At the r2SCAN level, CdHg2S2Se [R3m] shows a crystal density of 6.740 g cm⁻³, a mean distance to the closest neighbouring atom of 2.575 Å, a unit-cell edge length a of 4.243 Å, a lattice constant c of 31.13 Å and a ⟨d_NN⟩ (Hg site, 4-fold coordination) of 2.592 Å.